Formula	Symmetry	Case	Functional	Remark	Result
gallium(III) antimonide	F-43m, No. 216	Be interstitial at the Ga-core 30° Shockley partial dislocation, Burgers vector 1/6⟨112⟩, line along ⟨110⟩, glide plane (111), core structure: glide set, with its core atoms paired along the line, one defect per 17.3 Å of line	HSE06 on r2SCAN geometries	the same calculation in r2SCAN missed its lab check in Si; an electronic state is unsure	binding energy to the dislocation (positive if they attract, charge 0) 0.82 eV
titanium disilicide	Cmcm, No. 63	Br bound to the Ti vacancy, Br next to 8 Si	r2SCAN	not checked against measurements; the lowest interstitial has a host atom off its site, which may take a high barrier to reach	binding energy of interstitial Br to the vacancy (positive if they attract, without zero-point energy) 3.08 eV; binding energy of interstitial Br to the vacancy (positive if they attract, with zero-point energy) 3.08 eV
magnesium-doped Hf0.5Zr0.5O2 in the polar Pca2_1 phase, Mg on 6.25% of cation sites with compensating V_O on 3.12% of O sites	-	clamped to the polar phase's (111) plane at 0% biaxial strain, in its own lowest orientation, one quasi-random Hf15Zr15Mg2O62 cell	PBEsol	not checked against measurements	energy relative to the polar Pca21 film 0.0 meV per formula unit
Sb substituted at the Ta position in non-crystalline Ta40W35Si25	-	mean over sites	RPBE on r2SCAN geometries	not checked against measurements; a learned potential made the glass; only 1 site gave a value; sites were chosen for an easy hop of the host's atom	binding energy to a neighbouring Ta vacancy (positive if they attract) 0.64 eV; barrier to hop into a neighbouring Ta vacancy 0.04 eV; activation energy of the vacancy hop relative to Ta's own (barrier difference less binding) -1.02 eV